Simulation summary

According to r2SCAN+rVV10, melt-quenched amorphous (ZnO)0.698(GeO2)0.26(In2O3)0.042 (remark: a learned potential made the glass) has a Cahill-Pohl lower limit to the thermal conductivity at 300 K of 0.88 W/m·K, a high-temperature amorphous limit of thermal conductivity (Cahill–Pohl) of 0.98 W/m·K, a longitudinal sound velocity of 4.77 km s⁻¹ and a S-wave velocity of 2.40 km s⁻¹.